We ran HSE06 on r2SCAN geometries on an O atom (bonded to 4 In; 3.47 Å from the defect) at an O vacancy (charge 0; the missing O was bonded to 2 In and 2 Ga; nearest metals Ga at 1.8 Å, In at 1.9 Å, Ga at 2.2 Å, In at 2.7 Å and Ga at 3.3 Å) in amorphous In-Ga oxide (In:Ga = 3:1) (remark: such values missed their lab check; a learned potential made the glass; it may ionize in a larger cell; the sign means little, as η is near 1) and found that its quadrupole coupling C_Q of ¹⁷O is -1.35 MHz.

We ran DD-RSH-CAM on Al-site Mo (Mo(Al)) in monoclinic Al3N4Y [Cm] (ordered-alloy cell, site 2a, N coordination number 4, mean interatomic distance to these N atoms 1.95 Å) (remark: this charge state isn't settled) and found that its distance from the Mo atom to its nearest neighbour, N (charge +3) is 1.84 Å, its displacement of the Mo atom from the lattice site (charge +3) is 0.14 Å, its distance from the Mo atom to its nearest neighbour, N (charge +2) is 1.84 Å, its displacement of the Mo atom from the lattice site (charge +2) is 0.10 Å, its distance from the Mo atom to its nearest neighbour, N (charge +1) is 1.96 Å and its displacement of the Mo atom from the lattice site (charge +1) is 0.19 Å.

We ran HSE06 on r2SCAN+rVV10 geometries on B1-phase GaN with Ca occupying 16.7% and Hf occupying 16.7% of cation sites (relaxed lattice parameters and positions (zero stress), one Ga32Ca8Hf8N48 SQS, no configurational averaging) (remark: not checked against measurements) and found that its highest filled level relative to the wurtzite phase's (aligned at the anions) is -0.24 eV and its lowest empty level relative to the wurtzite phase's (aligned at the anions) is -0.04 eV.

When the ion-pair process e⁻ + FeCl2(CO)3 → [FeCl2(CO)2]⁻ + [CO]⁺ + e⁻ (gas phase) is calculated with PBE0-D3(BJ)//ωB97X-D3(BJ) (remark: not checked against measurements; a ground state's spin is unsure), the thermochemical threshold energy at 0 K is 11.55 eV.

When an In atom (with a share of the trapped electrons; neighbours O at 2.18, 2.20, 2.28 and 2.43 Å; nearest metal Zn at 2.93 Å; 1.95 Å from the defect) at an O vacancy (charge 0; the missing O was bonded to 1 In and 3 Zn; nearest metals In at 1.9 Å, Zn at 2.0 Å, Zn at 2.5 Å, Zn at 2.6 Å and Zn at 3.3 Å) in amorphous In-Zn oxide (In:Zn = 1:2) is calculated with HSE06 on r2SCAN geometries (remark: such values missed their lab check, which had only other elements; a learned potential made the glass; the structure isn't a minimum in HSE06; includes a lasting rearrangement of the glass), the quadrupole coupling C_Q of ¹¹⁵In is -283 MHz and the field-gradient asymmetry η is 0.77.

We ran RPBE on rescaled rev-vdW-DF2 geometries on a substitutional Ag atom in the top layer of Mo(110) (remark: the same calculation in rev-vdW-DF2 missed its lab check on pure metals) and found that its substitution energy (Ag taken from solid Ag, Mo returned to solid Mo) is 0.22 eV and its segregation energy (from the like site 4.4 Å deep, negative if this site is favored) is -1.72 eV.

When oxygen interstitial (O_i) in a-In-Ga-Zn-O with In:Ga:Zn = 2:1:1 (site forming a peroxide in charge state 0, one O bonded to Ga (2.09 Å) and In (2.29 Å), the other to two In (2.18 and 2.19 Å)) is calculated with DD-PBE0 (remark: a learned potential made the glass; not checked against measurements, and a related check on crystals missed; a single hole may be bound too weakly; one site in one model), the transition level below conduction band (0/-1) is 0.89 eV, the transition level below conduction band (-1/-2) is 1.47 eV, the transition level above valence band (0/-1) is 2.32 eV and the transition level above valence band (-1/-2) is 1.73 eV.

We ran PBE0-D3(BJ)/SMD//B3LYP-D4 on the wet-etch step in which aqueous HF2⁻ breaks the Y-O bond of the Y2O3 cluster model YF2(H2O)-OY(OH)2(H2O) (3 added explicit waters, c(etchant) = 1 mol/L, via initial addition of the new group to the metal) (remark: this method missed its lab check; in ωB97M-V/SMD it lies below a neighboring minimum, so is no barrier from that side; includes the metal's uptake of water; the metal may hold too few waters; forms with a further bridge, which can be much lower, were left out) and found that its Gibbs energy of the third transition state relative to the separated reactants (Y-O breaks, 25 °C) is -82.8 kJ/mol.

When N-site F (F(N)) in hexagonal GaN (total spin moment of 1 μB in the +1 charge state and 0 μB in the 0 charge state) is calculated with HISS + one-dimensional multiphonon theory with HSE06 coupling (remark: one charge is never the lowest (negative U); such values missed their lab check badly, and real capture can be far faster), the direct multiphonon capture cross-section at 300 K (hole capture at charge 0) is 6.7e-22 cm².

We ran RPBE//rev-vdW-DF2 on the elementary step Si2H6* + I* → SiH3SiH2* + HI* on HfSi(210) with Si termination (b < c < a setting) (remark: not checked against measurements) and found that its reaction energy (each species adsorbed separately) is 0.84 eV.

When Pt_Te in free-standing monolayer 2H-MoTe2 is calculated with HSE06 (remark: such sites, shapes and spins missed their lab check), the net spin moment (charge +1) is 1 μB, the distance from the Pt atom to its nearest neighbour, Mo (charge +1) is 2.58 Å, the Bader charge of the Pt atom (charge +1) is -0.61 e, the net spin moment (charge 0) is 0.0 μB, the distance from the Pt atom to its nearest neighbour, Mo (charge 0) is 2.63 Å and the Bader charge of the Pt atom (charge 0) is -0.62 e.

When wurtzite AlN with La on 8.33% of the cation sites ((0001) film at -1% biaxial strain, one quasi-random Al44La4N48 cell, uniform polarization reversal through the layered hexagonal structure) is calculated with HSE06 on r2SCAN+rVV10 geometries (remark: not checked against measurements), the switching barrier is 498.7 meV per formula unit.

We ran ωB97M-V/SMD//B3LYP-D4 on silicon–oxygen bond rupture in a cluster model of P2O5–SiO2 glass, Si(OH)3-OPO(OH)2, on reaction with the HF2⁻ anion in aqueous media (3 additional explicit water molecules, 1 M etchant, associative mechanism) (remark: this method missed its lab check) and found that its Gibbs energy of the reactant complex relative to the separated reactants (25 °C) is -22.0 kJ/mol, its Gibbs energy of the first transition state relative to the separated reactants (Si-F forms and 2 H transfers, 25 °C) is 3.3 kJ/mol, its Gibbs energy of the intermediate relative to the separated reactants (adduct, 25 °C) is -35.9 kJ/mol, its Gibbs energy of the second transition state relative to the separated reactants (Si-O breaks, 25 °C) is -10.3 kJ/mol and its Gibbs energy of the product complex relative to the separated reactants (25 °C) is -31.8 kJ/mol.

When Nb at a substitutional site (Nb(Si)) in diamond cubic Si (defect charge 0, total spin 1/2, point symmetry close to D2d) is calculated with HSE06, the net spin on all the Nb atoms is 0.83 electrons and the net spin on all the Si atoms is 0.17 electrons.

When a Ga atom (bonded to 4 O and 1 H; to 4 O without the defect; 2.00 Å from the defect) at interstitial H (charge -1; as H on metal; nearest metals Ga at 1.6 Å, Ga at 2.0 Å, Ga at 2.8 Å, Zn at 3.3 Å and In at 3.4 Å) in reduced-density amorphous InGaZnO4 (ρ = 4.75 g cm⁻³) is calculated with r2SCAN (remark: such values missed their lab check; a learned potential made the glass; usually not the lowest form at this charge), the quadrupole coupling C_Q of ⁷¹Ga is -16.5 MHz and the field-gradient asymmetry η is 0.31.

We ran RPBE on Fe at a substitutional site (Fe(Ag)) in face-centered cubic Ag (remark: a doubtful electronic state) and found that its local moment on the solute is 3.1 μB and its change in the total moment from the defect is 3.1 μB.